DFT results

compound, space group, system, theory, remark, formation energy E_f [eV]
H6IrNaRa, #216, "neutral interstitial O, 36-atom cell, from the pure elements", PBEsol+D3(BJ)-ATM, doubtful, 1.96
InGa2Al3Sb6, Pm, "neutral Ga-on-Al antisite (site 3 of 3), 48-atom cell, from the pure elements", HSE, doubtful: it includes the strain energy of another functional's geometry, 0.10
AlAu3Y4, #25, "neutral antisite Au on the Y sublattice (next to 4 Al and 3 Au), 32-atom cell, from the pure elements", PET-MAD-S 1.6 (machine-learned potential), -, 0.72
Mg3TiTa3N8, R-3m, "neutral Mg interstitial, 30-atom cell, from the pure elements", DFT-LDA, doubtful: it includes the strain energy of another functional's geometry, -3.21